First-principles data

At the PBEsol ΔSCF on r2SCAN+rVV10 geometries level, a surface Ru atom (bonded to 9 Ru, and to N of the adsorbate; 0.1 Å above the adsorbate-free surface's top heavy atom; one of 2 alike) beside intact adsorbed Hf(NMe2)4 on adsorbate-free Ru (0001) facet (surface coverage 0.99 nm⁻²) (remark: its lab check passed, but had no case like this) shows a Ru 3d5/2 binding energy (referenced to the Fermi level, calibrated to one measured line) of 279.81 eV and a ruthenium 3d5/2 core-electron binding energy shift (ΔCEBE) from the same level in the substrate of -0.18 eV. At the PBEsol ΔSCF on r2SCAN+rVV10 geometries level, a surface Ru atom (bonded to H, 6 Al and 4 Ru; level with the adsorbate-free surface's top heavy atom) beside reacted Si(OEt)4 (split into C6H15O3Si (on Al and Ru) and C2H5O (on Al and Ru)) on bare (110) face of RuAl (surface coverage 1.00 nm⁻²) (remark: its lab check passed, but had no case like this; its calibration, in a metal, may not carry over; other products may be lower) shows a Ru 3d5/2 binding energy (referenced to the Fermi level, calibrated to one measured line) of 278.48 eV.